When rhombohedral Ga3ZnCu4 [R-3m] is calculated with r²SCAN, the D(E) averaged from about 0.2 eV below to about 0.2 eV above EF is 0.265 states/eV per atom.

We ran rev-vdW-DF2 on trigonal disilicon tritelluride [P-31m] (+0.75% shear, axes [1-100] and [11-20]) and found that its D(E) averaged from about 0.2 eV below to about 0.2 eV above EF is 0.356 states/eV per atom, its strain energy is 0.129 meV per atom and its shear stress component is 0.185 GPa.

We ran PBEsol on tetragonal Hf2Si3N5 [I4/mmm] and found that its D(E) averaged from about 0.2 eV below to about 0.2 eV above EF is 0.231 states/eV per atom.

When tetragonal Cu2Ag2Pt3 [I4mm] is calculated with LDA, the D(E) averaged from about 0.2 eV below to about 0.2 eV above EF is 0.684 states/eV per atom.

We ran SCAN+rVV10 on cubic PbAg7 [Fm-3m] (remark: doubtful: the k-mesh, or the interpolation on it, may be too coarse) and found that its D(E) averaged from about 0.2 eV below to about 0.2 eV above EF is 0.265 states/eV per atom.

We ran r²SCAN on Cd4SnSe5 [R-3m] (on the lattice of Cd4SnS5) and found that its D(E) averaged from about 0.2 eV below to about 0.2 eV above EF is 0.112 states/eV per atom.

When orthorhombic AlGa2N2Sb [Imm2] (lattice fixed to that of Ga2AlN2As) is calculated with HSE06, the D(E) averaged from about 0.2 eV below to about 0.2 eV above EF is 0.156 states/eV per atom.

We ran BEEF-vdW on rhombohedral tantalum ditelluride [R3m] (under an applied pressure of 6 GPa) and found that its D(E) averaged from about 0.2 eV below to about 0.2 eV above EF is 0.870 states/eV per atom, its average Fermi velocity is 2.696 10⁵ m/s, its G_VRH is 36.93 GPa, its E_Hill is 93.79 GPa, its C11 is 136.3 GPa and its C12 is 50.90 GPa.

We ran r²SCAN on trigonal Pt2Co4Fe2Mn [P3m1] ((0001) biaxial strain, ε∥ = +2%, ε⊥ = 0) and found that its D(E) averaged from about 0.2 eV below to about 0.2 eV above EF is 0.732 states/eV per atom, its electron spin polarization in an energy window around EF is -56.84 % and its maximum local spin moment is 3.420 Bohr magnetons.

When orthorhombic In5Cu [Cmmm] (lattice fixed to that of AgIn5) is calculated with optB88-vdW, the D(E) averaged from about 0.2 eV below to about 0.2 eV above EF is 0.454 states/eV per atom.

When tetragonal Mo7Nb [P4/mmm] (under an applied pressure of 10 GPa) is calculated with LDA, the D(E) averaged from about 0.2 eV below to about 0.2 eV above EF is 0.541 states/eV per atom.

When orthorhombic CoIr2Fe [Pmmn] ((001)-plane biaxial strain: +2%) is calculated with LDA, the D(E) averaged from about 0.2 eV below to about 0.2 eV above EF is 1.327 states/eV per atom, the electron spin polarization in an energy window around EF is 26.52 % and the maximum local spin moment is 1.952 Bohr magnetons.

We ran r2SCAN+rVV10 on trigonal CrV2S4Se2 [P3m1] ((0001)-plane biaxial strain: +2.25%) and found that its D(E) averaged from about 0.2 eV below to about 0.2 eV above EF is 0.367 states/eV per atom, its electron spin polarization in an energy window around EF is 21.55 % and its maximum local spin moment is 2.408 Bohr magnetons.

We ran r²SCAN on orthorhombic Zn2Co3B2 [Cmmm] and found that its D(E) averaged from about 0.2 eV below to about 0.2 eV above EF is 0.338 states/eV per atom, its electron spin polarization in an energy window around EF is -4.16 % and its maximum local spin moment is 1.708 Bohr magnetons.

We ran HSE06 on FeSi2 [Fm-3m] (+4.5% shear strain between [110] and [001]) and found that its D(E) averaged from about 0.2 eV below to about 0.2 eV above EF is 0.547 states/eV per atom and its average Fermi velocity is 6.907 10⁵ m/s.

We ran SOGGA on trigonal MgFeSe [P-3m1] and found that its D(E) averaged from about 0.2 eV below to about 0.2 eV above EF is 0.636 states/eV per atom, its electron spin polarization in an energy window around EF is -59.07 % and its maximum local spin moment is 2.310 Bohr magnetons.

When tetragonal Ni2FeMn3 [P4/mmm] is calculated with PBEsol, the D(E) averaged from about 0.2 eV below to about 0.2 eV above EF is 0.953 states/eV per atom, the electron spin polarization in an energy window around EF is 8.56 %, the maximum local spin moment is 3.390 Bohr magnetons, the magnetocrystalline anisotropy energy (MAE, easy axis positive) is 0.001 meV per atom, the magnetocrystalline anisotropy constant K (K > 0 for an easy axis) is 0.018 MJ/m³ and the orbital part of the moment on the most strongly magnetic element is 0.013 Bohr magnetons.

We ran PBEsol on A15 SnTa3 (under an applied pressure of 2 GPa) and found that its D(E) averaged from about 0.2 eV below to about 0.2 eV above EF is 1.154 states/eV per atom.

We ran r²SCAN on Sn2Hg3Se2Te3 [C2/m] and found that its D(E) averaged from about 0.2 eV below to about 0.2 eV above EF is 0.302 states/eV per atom.

We ran r²SCAN on orthorhombic Mo3W2Nb3 [Immm] ((001)-plane biaxial strain: +1%) and found that its D(E) averaged from about 0.2 eV below to about 0.2 eV above EF is 0.452 states/eV per atom, its strain energy is 4.085 meV per atom and its mean in-plane stress σ∥ (positive = tensile) is 3.808 GPa.

When trigonal GeSiC [P-3m1] ((0001) biaxial strain, ε∥ = -3.6%, ε⊥ = 0) is calculated with r2SCAN+rVV10, the D(E) averaged from about 0.2 eV below to about 0.2 eV above EF is 0.156 states/eV per atom, the strain energy is 46.05 meV per atom and the mean in-plane stress σ∥ (positive = tensile) is -14.78 GPa.

When tetragonal VCaNO2 [I4/mcm] is calculated with r²SCAN, the D(E) averaged from about 0.2 eV below to about 0.2 eV above EF is 0.100 states/eV per atom.

When trigonal In3BN2P2 [P3m1] is calculated with vdW-DF3-opt1, the D(E) averaged from about 0.2 eV below to about 0.2 eV above EF is 0.100 states/eV per atom.

We ran r²SCAN on tetragonal Pt4MnY2As3 [P-4m2] (lattice fixed to that of Y2MnNi4As3) and found that its D(E) averaged from about 0.2 eV below to about 0.2 eV above EF is 0.502 states/eV per atom, its electron spin polarization in an energy window around EF is 11.10 % and its maximum local spin moment is 3.354 Bohr magnetons.

We ran LDA on orthorhombic MgBa5 [Cmmm] and found that its D(E) averaged from about 0.2 eV below to about 0.2 eV above EF is 1.421 states/eV per atom.

We ran PBEsol on tetragonal MoWGeSi3 [P4mm] ((001)-plane biaxial strain: +2.25%) and found that its D(E) averaged from about 0.2 eV below to about 0.2 eV above EF is 0.101 states/eV per atom, its strain energy is 20.18 meV per atom and its mean in-plane stress σ∥ (positive = tensile) is 10.12 GPa.

When cubic BF2 [Fm-3m] is calculated with rev-vdW-DF2, the D(E) averaged from about 0.2 eV below to about 0.2 eV above EF is 0.720 states/eV per atom, the average Fermi velocity is 2.051 10⁵ m/s and the ΔE relative to P21/c is 2184 meV per atom.

We ran optPBE-vdW on cubic Ni2Sc [Fd-3m] and found that its D(E) averaged from about 0.2 eV below to about 0.2 eV above EF is 0.749 states/eV per atom.

We ran optB88-vdW on tetragonal Co5Pt4Mn [P4/m] and found that its D(E) averaged from about 0.2 eV below to about 0.2 eV above EF is 1.441 states/eV per atom, its electron spin polarization in an energy window around EF is -34.54 % and its maximum local spin moment is 2.947 Bohr magnetons.

When cubic AuRu4Ta [F-43m] is calculated with WC, the D(E) averaged from about 0.2 eV below to about 0.2 eV above EF is 1.377 states/eV per atom.

When hexagonal Ga3RuY3Ge2 [P-62m] is calculated with HSE06, the D(E) averaged from about 0.2 eV below to about 0.2 eV above EF is 0.198 states/eV per atom.

We ran WC on tetragonal ZnCaSr4 [P4/mmm] ((001)-plane biaxial strain: -3.6%) and found that its D(E) averaged from about 0.2 eV below to about 0.2 eV above EF is 1.112 states/eV per atom.